Formula & Symmetry & Case & Method & Result \\
\hline
Ta6IrRh & Pm-3 & on the lattice of Mo6IrRh & r2SCAN & mean distance to the nearest neighbour 2.553 Å; mean distance from the Ta site to its 14 nearest neighbours 2.883 Å \\
C5H8F4N2O & C2/c & +1.5% biaxial strain in the (001) plane, other dimensions held & r2SCAN+D3(BJ) & mean distance to the nearest neighbour 1.228 Å; shortest distance from N to its first shell of neighbours 1.409 Å; longest distance from N to its first shell of neighbours 1.465 Å \\
VZr5C6 & C2/m & on the lattice of HfZr5C6 & r2SCAN & mean distance to the nearest neighbour 2.307 Å; mean distance from the V site to its 6 nearest neighbours 2.279 Å \\
Ge3Si2C & P3m1 & +3% uniaxial strain along [0001], other dimensions held & r2SCAN & mean distance to the nearest neighbour 2.209 Å; shortest distance from Ge to its first shell of neighbours 2.053 Å; longest distance from Ge to its first shell of neighbours 2.537 Å \\
TiRhCoPb & R3m & on the lattice of TiRhCoSn & PBEsol & mean distance to the nearest neighbour 2.654 Å; mean distance from the Pb site to its 8 nearest neighbours 2.667 Å \\
InAl3As3P & Amm2 & +4.5% shear strain between [100] and [001] & HSE06 & mean distance to the nearest neighbour 2.447 Å; shortest distance from In to its first shell of neighbours 2.553 Å; longest distance from In to its first shell of neighbours 2.583 Å \\
B2Al5As4Bi3 & R3m & on the lattice of B2Al5As4Sb3 & r2SCAN & mean distance to the nearest neighbour 2.395 Å; mean distance from the Bi site to its 4 nearest neighbours 2.523 Å \\
Ca2ZrSnO6 & Pmm2 & on the lattice of Pb2ZrSnO6 & PBEsol & mean distance to the nearest neighbour 2.086 Å; mean distance from the Ca site to its first shell of neighbours 2.486 Å \\
HfZrSi2O8 & P422 & on the lattice of HfZrTi2O8 & r2SCAN & mean distance to the nearest neighbour 1.800 Å; mean distance from the Si site to its 4 nearest neighbours 1.708 Å \\
CaTiSiGeO7 & P1 & on the lattice of CaZrSiGeO7 & HSE06 & mean distance to the nearest neighbour 1.777 Å; mean distance from the Ti site to its 6 nearest neighbours 2.026 Å \\
WMo2S6 & - & 2D form, +1.5% biaxial strain in its plane & HSE06 & mean distance to the nearest neighbour 2.401 Å; height between the outermost atoms 3.070 Å; shortest distance from Mo to its first shell of neighbours 2.404 Å; longest distance from Mo to its first shell of neighbours 2.404 Å \\
CdAc2O4 & I4/mmm & on the lattice of MgAc2O4 & PBEsol & mean distance to the nearest neighbour 2.169 Å; mean distance from the Cd site to its 4 nearest neighbours 1.967 Å \\
Sb3GaS4Te2 & Cm & on the lattice of In3GaS4Te2 & r2SCAN & mean distance to the nearest neighbour 2.480 Å; mean distance from the Sb site to its 4 nearest neighbours 2.790 Å \\
PbHg5Se6 & C2/m & on the lattice of PbSn5Se6 & PBEsol & mean distance to the nearest neighbour 2.714 Å; mean distance from the Hg site to its 6 nearest neighbours 2.981 Å \\
InGa3N3Sb & Cm & on the lattice of InAl3N3Sb & r2SCAN & mean distance to the nearest neighbour 2.057 Å; mean distance from the Ga site to its 3 nearest neighbours 1.905 Å \\
NbOI2 & C2/m & on the lattice of NbOBr2 & HSE06+D3 & mean distance to the nearest neighbour 2.333 Å; mean distance from the I site to its 2 nearest neighbours 2.758 Å \\